DFT results

formula & system & method & remark & energy above the bulk rutile polymorph (P42/mnm) plus free NH$_3$ at 0 K [meV per cation] & E$_{bulk}$(parent crystal) − E$_{bulk}$(rutile, P42/mnm) [meV per cation] \\
\hline
unsupported (101) thin film of I41/amd anatase TiO$_2$ with a thickness of 4 metal-atom layers & cell: 2×1, cell area: 39 Å², NH$_3$ uptake: 2 per face per cell & r2SCAN+rVV10 & not checked against measurements; these methods wrongly put other TiO2 phases below rutile & -15.6 & -4.3 \\